free-standing (101) slab of tetragonal (P42/nmc) HfO₂ with 5 cation layers, 5 adsorbed H₂O per face per 45 Å² surface unit cell, indices based on a 3.6 × 3.6 × 5.2 Å unit cell by r2SCAN+rVV10 (remark: not checked against measurements; it may have no barrier to the lower form; only metastable) → mean nearest-neighbor cation–anion distance in cation layer 1 from the surface (two-face average) 2.118 angstrom, mean nearest-neighbor cation–anion distance in cation layer 2 from the surface (two-face average) 2.119 angstrom, mean nearest-neighbor cation–anion distance in cation layer 3 from the surface (two-face average) 2.137 angstrom
free-standing (112) slab of tetragonal (P42/nmc) ZrO₂ with 8 cation layers, hkl in the 3.6 × 3.6 × 5.2 Å cell setting, O → 2 F substitution at a coverage of 1 per 37 Å² on each surface by r2SCAN+rVV10 (remark: not checked against measurements; it may have no barrier to the lower form; only metastable) → mean nearest-neighbor cation–anion distance in cation layer 1 from the surface (two-face average) 2.078 angstrom, mean nearest-neighbor cation–anion distance in cation layer 2 from the surface (two-face average) 2.124 angstrom, mean nearest-neighbor cation–anion distance in cation layer 3 from the surface (two-face average) 2.165 angstrom, mean nearest-neighbor cation–anion distance in cation layer 4 from the surface (two-face average) 2.146 angstrom
free-standing (112) slab of tetragonal (P42/nmc) Hf₀.₅Zr₀.₅O₂ with 8 cation layers, 3 H₂O adsorbed on each side of the slab per 37 Å² cell, Hf and Zr on alternating planes, indexed to a 3.6 × 3.6 × 5.2 Å bulk cell by r2SCAN+rVV10 (remark: not checked against measurements; it may have no barrier to the lower form; only metastable) → mean nearest-neighbor cation–anion distance in cation layer 1 from the surface (two-face average) 2.087 angstrom, mean nearest-neighbor cation–anion distance in cation layer 2 from the surface (two-face average) 2.126 angstrom, mean nearest-neighbor cation–anion distance in cation layer 3 from the surface (two-face average) 2.132 angstrom, mean nearest-neighbor cation–anion distance in cation layer 4 from the surface (two-face average) 2.135 angstrom